Calculated properties

Ga4N3P (P3m1) by DFT-PBEsol => DOS within ~0.2 eV of E_F 0.053 states/eV per atom
Ca2Mg4SbBi3 (Cm) by DFT (LDA) => theoretical lowest direct band-gap energy E_dir 0.911 eV
NbBGe2 (R3m) by PET-OMat-S (machine-learned potential) (remark: without LO-TO splitting) => ω_max(Γ) 493 cm-1
Mn2FePd (P4/mmm), on the lattice of Mn2FeNi by DFT-PBE => theoretical bandgap energy 0.00 eV
B20 ruthenium monosilicide by DFT-PBE => formation enthalpy -0.63 eV atom⁻¹ [expt.: RuSi (phase not stated): formation enthalpy -15.9 kcal/mol (298 K)]
Pb2ZrTiO6 (lead zirconate titanate 50/50) (P4mm) by DFT-PBEsol => formation enthalpy -2.49 eV atom⁻¹
Sr4ZrO6 (R-3c) by rigid-ion Morse (force field) => polycrystalline shear modulus in the Voigt-Reuss-Hill approximation 33.13 GPa, VRH-averaged elastic modulus E 86.41 GPa, elastic stiffness coefficient c11 102.5 GPa, elastic stiffness coefficient c12 59.64 GPa, elastic stiffness coefficient c13 43.66 GPa, elastic stiffness coefficient c33 170.7 GPa
SnGe2Si (Cm), R3m order with 75% unlike pairs by GFN1-xTB (tight binding) => V/N 25.6 A^3/atom
Al4PbSi (R3m) by DFT-PBE (remark: doubtful: it includes the strain energy of another functional's geometry) => formation enthalpy 0.27 eV atom⁻¹
ordered Hf0.5Zr0.5O2 (P-4m2), +2% [001] uniaxial strain by DFT-PBEsol => V/N 11.2 A^3/atom
dyscrasite (Ag3Sb) (Pmm2), +1% [001] uniaxial strain by DFT-r2SCAN => longest Ag bond length in the first coordination shell 3.262 Å, mean ε_trans -0.426 %
MnFeCo2Ni4 (Pmm2), -0.5% [001] uniaxial strain by MEAM (force field) => V/N 11.2 A^3/atom
In2O3 (R3m) by DFT-HSE06 => theoretical lowest direct band-gap energy E_dir 2.475 eV [expt.: In2O3 (bixbyite, Ia-3): band gap 2.9 eV (direct)]
Tl2Pb2CuO6 (I4/mmm) by DFT-r2SCAN => DOS within ~0.4 eV of E_F 0.086 states/eV per atom
BaLi2S2 (P-3m1) by PBE0 => theoretical lowest direct band-gap energy E_dir 4.798 eV
B2NP (R3m) by DFT-PBE => lattice parameter a 2.914 Å, lattice constant c 14.47 Å, D_calc 3.118 g/cm3, mean NN distance 1.694 Å, distance from nitrogen to the closest atom in its first coordination shell 1.584 Å, longest N bond length in the first coordination shell 1.754 Å